monoclinic ordered AlSiAs₀.₂₅P₀.₇₅ in Cm, No. 8 by rev-vdW-DF2 (remark: doubtful: it includes the strain energy of another functional's geometry) -> energy of mixing from AlSiP and AlSiAs in the P3m1 structure 1.214 meV/atom
hexagonal LiSrSb in P6̄m2, No. 187 by GW (G₀W₀@PBE) -> computed smallest direct gap 1.582 eV
L-Mg₂NF by DSH -> computed smallest direct gap 4.717 eV
tetragonal MoRu₃Al₂ in P4/mmm, No. 123 by PBEsol -> bulk modulus 243 GPa
orthorhombic barium zincate (BaZnO₂) in Cmcm, No. 63, at 8 GPa by PBEsol (remark: doubtful: differences from other cells or methods may come from unequal k-meshes, smearings or other settings) -> lowest optical phonon at the zone centre (negative if imaginary) 31.48 cm⁻¹
rhombohedral lanthanum yttrium oxide (LaYO₃) in R3̄, No. 148 by HSE06+BSE (remark: doubtful) -> binding energy of the lowest direct exciton 0.638 eV, energy of the lowest bright exciton 5.237 eV, refractive index at 589 nm with excitons 2.083
tetragonal Ti₂WRh in P4/mmm, No. 123 by r²SCAN -> lattice constant a 3.109 Å, lattice constant c 6.318 Å, density 10.40 g/cm³, mean distance to the nearest neighbour 2.706 Å
YZn2Ge in P4/mmm, +1.6% biaxial strain in the (001) plane by SCAN+rVV10 -> computed band gap 0.00 eV
Cu3Au-type NiPt₃ by EAM (force field) (remark: without LO-TO splitting) -> highest zone-center phonon frequency 200 cm⁻¹
TiS in P63/mmc by WC -> density of states within about 0.4 eV of the Fermi level 0.630 states/eV per atom
VSn in I4/mmm by PBEsol+DMFT -> largest lasting moment of a d shell in the paramagnet 0.267 μB, largest instantaneous moment of a d shell 1.905 μB, mass enhancement of the quasiparticles 1.290
rhombohedral Li₂TiI₆ in R3̄, No. 148 by r2SCAN+D3(BJ) -> volume 32.4 Å³ per atom